At the r²SCAN ΔSCF on r²SCAN+rVV10 geometries level, a surface Co atom (bonded to 9 Co, and to N of the adsorbate; 0.2 Å above the adsorbate-free surface's top heavy atom; one of 2 alike) beside the adsorbed product of the step SiMe3* → SiMe2* + Me* (earlier: SiMe3(NMe2) dissociates at its bond to NMe2) on pristine Co(0001) (coverage 1.19 per nm²) (remark: its lab check passed, but had no case like this; its calibration, in a metal, may not carry over; the product may have lower forms; about the mean of a spin-split line) shows a Co 2p3/2 binding energy (referenced to the Fermi level, calibrated to one measured line) of 778.38 eV.